Within RPBE on rescaled rev-vdW-DF2 geometries, the O_Si defect 1.4 Å beneath the Si-terminated MnP-type RhSi(011) surface (off-site relaxation of O, indices for a cell with b < a < c) (remark: the same calculation in rev-vdW-DF2 missed its lab check on pure metals) is found to have a substitution energy (O taken from gaseous H2O minus H2, Si returned to solid Si) of 3.00 eV and a segregation energy (from the like site 4.2 Å deep, negative if this site is favored) of -1.10 eV.
Within r²SCAN+rVV10 on rescaled rev-vdW-DF2 geometries, N in place of one Si atom 2.7 Å below the Si-terminated hexagonal MoSi2(10-11) surface (N moves off-site on relaxation) (remark: the same calculation in rev-vdW-DF2 missed its lab check on pure metals) is found to have a substitution energy (N taken from gaseous NH3 minus 3/2 H2, Si returned to solid Si) of 2.72 eV and a segregation energy (from the like site 4.5 Å deep, negative if this site is favored) of -1.22 eV.
Within BEEF-vdW on rescaled rev-vdW-DF2 geometries, H in place of one Cu atom 1.0 Å below the Al-terminated θ-CuAl2(001) surface (H sits at the side of the vacancy, whose formation is included) (remark: the same calculation in rev-vdW-DF2 missed its lab check on pure metals) is found to have a substitution energy (H taken from gaseous ½ H2, Cu returned to solid Cu) of 1.08 eV and a segregation energy (from the like site 3.5 Å deep, negative if this site is favored) of -0.50 eV.
Ru-substituted C54-TiSi2(111) (Si-terminated, one Si → Ru, site depth 3.1 Å) (axes chosen so that a < b < c) was studied in BEEF-vdW on rescaled rev-vdW-DF2 geometries (remark: the same calculation in rev-vdW-DF2 missed its lab check on pure metals; the clean surface is partly reconstructed), where its substitution energy (Ru taken from solid Ru, Si returned to solid Si) equals 0.63 eV and its segregation energy (from the like site 4.4 Å deep, negative if this site is favored) equals -0.41 eV.
Ru_Si in WSi2(112) (tetragonal phase, Si termination, depth 4.4 Å) (Ru moves off-site on relaxation) was studied in RPBE on rescaled rev-vdW-DF2 geometries (remark: the same calculation in rev-vdW-DF2 missed its lab check on pure metals), where its substitution energy (Ru taken from solid Ru, Si returned to solid Si) equals 2.29 eV.
Mo in place of one Rh atom 4.0 Å below the Rh(110) surface was studied in r²SCAN+rVV10 on rescaled rev-vdW-DF2 geometries (remark: the same calculation in rev-vdW-DF2 missed its lab check on pure metals), where its substitution energy (Mo taken from solid Mo, Rh returned to solid Rh) equals -1.13 eV and its segregation energy (from the like site 5.2 Å deep, negative if this site is favored) equals -0.10 eV.
Within BEEF-vdW on rescaled rev-vdW-DF2 geometries, substitutional Ag at a site 1.8 Å below the Ir(100) surface (remark: the same calculation in rev-vdW-DF2 missed its lab check on pure metals; the real surface reconstructs, unlike this one) is found to have a substitution energy (Ag taken from solid Ag, Ir returned to solid Ir) of 1.77 eV and a segregation energy (from the like site 3.8 Å deep, negative if this site is favored) of 0.29 eV.
Within RPBE on rescaled rev-vdW-DF2 geometries, substitutional S on one Si site 1.5 Å below the Si-terminated CoSi2(111) surface (remark: the same calculation in rev-vdW-DF2 missed its lab check on pure metals; the thin clean slab is slightly more stable with its upper planes slid) is found to have a substitution energy (S taken from gaseous H2S minus H2, Si returned to solid Si) of 1.34 eV and a segregation energy (from the like site 6.1 Å deep, negative if this site is favored) of -0.07 eV.
substitutional Cu at a site 4.6 Å below the Ta(110) surface was studied in RPBE on rescaled rev-vdW-DF2 geometries (remark: the same calculation in rev-vdW-DF2 missed its lab check on pure metals), where its substitution energy (Cu taken from solid Cu, Ta returned to solid Ta) equals 0.62 eV.
substitutional Ni at a site 2.1 Å below the Cu(111) surface was studied in r²SCAN+rVV10 on rescaled rev-vdW-DF2 geometries (remark: the same calculation in rev-vdW-DF2 missed its lab check on pure metals), where its substitution energy (Ni taken from ferromagnetic solid Ni, Cu returned to solid Cu) equals 0.05 eV and its segregation energy (from the like site 4.1 Å deep, negative if this site is favored) equals 0.06 eV.
substitutional Ag on one Si site 3.1 Å below the Si-terminated PtSi(011) surface (axis convention b < a < c) was studied in r²SCAN+rVV10 on rescaled rev-vdW-DF2 geometries (remark: the same calculation in rev-vdW-DF2 missed its lab check on pure metals), where its substitution energy (Ag taken from solid Ag, Si returned to solid Si) equals 1.35 eV and its segregation energy (from the like site 5.1 Å deep, negative if this site is favored) equals 0.15 eV.
Within rev-vdW-DF2, N in place of one Ni atom 5.0 Å below the Ni/Si-terminated NiSi(010) surface (axes b < a < c, N relaxes off the site) (remark: this method missed its lab check on pure metals) is found to have a substitution energy (N taken from gaseous NH3 minus 3/2 H2, Ni returned to ferromagnetic solid Ni) of 2.70 eV.
Within rev-vdW-DF2, the Al_Si defect at a site 4.2 Å beneath the Ru/Si-terminated (110) surface of CsCl-structured RuSi (remark: this method missed its lab check on pure metals) is found to have a substitution energy (Al taken from solid Al, Si returned to solid Si) of -0.47 eV.
substitutional platinum on an tungsten site in a-WN (site average) was studied in RPBE on r²SCAN geometries (remark: not checked against measurements; a learned potential made the glass), where its substitution energy (against bulk Pt and bulk W) equals 1.22 eV.
Cl in place of one Ru atom 4.6 Å below the Ru(10-10) surface was studied in RPBE on rescaled rev-vdW-DF2 geometries (remark: the same calculation in rev-vdW-DF2 missed its lab check on pure metals), where its substitution energy (Cl taken from gaseous HCl minus ½ H2, Ru returned to solid Ru) equals 4.91 eV.
Within rev-vdW-DF2, O in place of one Al atom 2.9 Å below the Al-terminated NiAl(100) surface (O relaxes off the site) (remark: this method missed its lab check on pure metals; the clean slab may be magnetic; run without spin, though it may be magnetic; metastable, as a structure with a displaced host atom lies lower) is found to have a substitution energy (O taken from gaseous H2O minus H2, Al returned to solid Al) of 2.14 eV.